Within r2SCAN, fcc copper (110) surface beneath a thin melt-quenched layer of TaN (overlayer of 44 atoms/nm², configurational average (n = 2), 108 Å² surface supercell) (remark: not checked against measurements; a learned potential made the layer) is found to have a fraction of reflected electrons with conserved in-plane wavevector of 0.18 and an interband reflection fraction for electrons of 0.00.

randomly deposited and annealed oxygen on BCC W(100) (surface density 8.1 atoms/nm²) (averaged over 2 configurations, surface cell area 161 Å²) was studied in r2SCAN (remark: not checked against measurements; the bare face reconstructs in this cell), where its fraction of reflected electrons with conserved in-plane wavevector equals 0.43 and its interband reflection fraction for electrons equals 0.40.

one chlorine atom per cell adsorbed on CsCl-type OsAl(110) (slab supercell with a 102 Å² surface area per side) was studied in r2SCAN (remark: not checked against measurements; the bare face reconstructs in this cell), where its fraction of reflected electrons with conserved in-plane wavevector equals 0.63 and its interband reflection fraction for electrons equals 0.40.

bcc W(110) with a thin Al2O3 capping layer made by melt-quenching (overlayer of 48 atoms/nm², configurational average (n = 2), 114 Å² surface supercell) was studied in r2SCAN (remark: not checked against measurements; a learned potential made the layer), where its fraction of reflected electrons with conserved in-plane wavevector equals 0.48 and its interband reflection fraction for electrons equals 0.31.